Simulation summary

monoclinic gallium(III) oxide, nitrogen in an interstitial position, ground-state configuration in each charge state / HSE06 (remark: the supercell may bias an open shell's anisotropy; not checked against measurements) / lowest principal value of the force dipole tensor at defect charge q = 0 (positive when it dilates the crystal) 6.9 eV / middle principal value of the elastic dipole tensor Pij at q = 0 (positive = expands the crystal) 11.2 eV / largest eigenvalue of the defect force-dipole tensor at charge 0 (positive when the defect expands the lattice) 19.1 eV
diamond cubic silicon, arsenic substitutional complexed with an indium substitutional, ground-state configuration in each charge state / HSE06 / lowest principal value of the force dipole tensor at defect charge q = 0 (positive when it dilates the crystal) 7.9 eV / middle principal value of the elastic dipole tensor Pij at q = 0 (positive = expands the crystal) 8.5 eV / largest eigenvalue of the defect force-dipole tensor at charge 0 (positive when the defect expands the lattice) 8.5 eV